Computed values

ZnInGaO4 in R3m, V on In's site, ordered model, charge +2 / PBEsol (remark: its small supercell probably lowers the symmetry) / minimum vanadium–oxygen separation r_min 1.79 Å / k_stretch(V–O) for the nearest O 12.8 eV/Å² / distance from V to each of its 2nd to 3rd closest O neighbors 1.80 Å / radial force constant kr between V and each of the 2nd to 3rd closest neighbouring O atoms 12.0 eV/Å² / distance from V to each of its 4th through 5th closest O neighbors 2.11 Å / V–O stretching force constant for the 4th to 5th nearest O atoms -1.5 eV/Å²
monoclinic HfO2 in P21/c, V on Hf's site, charge +1 / r2SCAN / minimum vanadium–oxygen separation r_min 1.77 Å / k_stretch(V–O) for the nearest O 14.8 eV/Å² / distance between V and its 2nd closest neighboring O atom 1.81 Å / V–O stretching force constant for the 2nd nearest O atom 9.0 eV/Å² / separation between vanadium and its 3rd closest neighbouring oxygen atom 1.98 Å / V–O bond-stretching force constant k (3rd closest O atom) 2.4 eV/Å²